Computed values

According to r²SCAN+rVV10, zinc-blende-phase ZnO alloyed with S on 4.17% of the anion sublattice (relaxed lattice, Zn48O46S2 simulation cell) has an effective coordination number of Zn of 3.9, a mean bond length of Zn of 1.974 Å, an effective coordination number of O of 4.0, a mean bond length of O of 1.970 Å, an effective coordination number of S of 4.0 and a mean bond length of S of 2.248 Å.